When CrWO₄ in No. 65 is calculated with r2SCAN+U, the density is 7.78 g/cm³ and the energy above competing phases is -25 meV/atom. When potassium triiodide in No. 12 is calculated with GGA-PBE, the energy above competing phases is 26 meV/atom. When Co₃Sb₄O₆F₆ in No. 217 is calculated with GGA-PBE, the density is 5.12 g/cm³, the energy above competing phases is 123 meV/atom and the cohesive energy is 4.21 eV/atom. When Ba₅Pt₅Ga in No. 38 is calculated with r²SCAN, the net moment is 0.00 μB/atom.